Compound & Space group & System & Method & Remark & Result \\
\hline
Cu$_{2}$InSn (0 0 1) surface & #59 & t$_{film}$ = 7.1 Å & DFT-LDA & - & work function 4.14 eV \\
CaSnSe$_{2}$ & #123 & - & PET-MAD-S 1.6 (machine-learned potential) & - & shear modulus (Hill average) 29.28 GPa; Young's modulus (Hill average) 74.00 GPa; energy of mixing from SnSe and CaSe in the Fm-3m structure 11.14 meV/atom; Poisson's ratio (Hill average) 0.264; longitudinal speed of sound in a polycrystal 4.316 km/s; transverse speed of sound in a polycrystal 2.445 km/s \\
Zr$_{3}$Zn$_{3}$N & #227 & - & r2SCAN+D3(BJ)-ATM & - & density of states within about 0.4 eV of the Fermi level 0.596 states/eV per atom \\
Ti$_{3}$GaC & #12 & Ta on the Ti site (Ta$_{\mathrm{Ti}}$) (next to 1 C), sublattice concentration 1/18 & MS1 & doubtful: it includes the strain energy of another functional's geometry & substitution energy 0.34 eV \\
ZrTiO4 & I-4m2 & - & MACE-MPA-0 (machine-learned potential) & - & volume 13.4 Å³ per atom \\
Ba$_{8}$Ca & #139 & - & PET-MAD-S 1.6 (machine-learned potential) & - & energy of formation 0.03 eV per atom \\
Nb$_{2}$CSe$_{2}$ & - & Si on the C site (Si$_{\mathrm{C}}$) in a sheet, sublattice concentration 1/9 & PET-OMAD-S (machine-learned potential) & - & substitution energy 1.77 eV \\
Ta$_{2}$Pb$_{2}$Se$_{3}$S & #8 & - & r2SCAN meta-GGA & - & volume 23.9 Å³ per atom \\